Calculations on a surface Hf atom (bonded to 6 O, and to N of the adsorbate; 1.5 Å below the adsorbate-free surface's top heavy atom; one of 2 alike) beside the adsorbed product of the step O-H* + W(NtBu)2(NMe2)2 → O-W(NtBu)2(NMe2)* + HNMe2 on hydroxylated (-111) surface of monoclinic HfO<sub>2</sub> with 2.3 terminal and 2.3 bridging OH groups per nm² (at a coverage of 0.76/nm²) with r2SCAN on r2SCAN+rVV10 geometries (remark: the product may have lower forms) yield an atoms-in-molecules (AIM) charge on Hf in the ground state of 2.65 e and a net Bader charge of the core-ionized hafnium atom, core-hole charge included of 2.77 e.